With HSE06+D3, we obtain for an isolated sheet of NaH$_{2}$I [No. 11] (thickness of 2 layers) an ionization potential of 6.61 eV.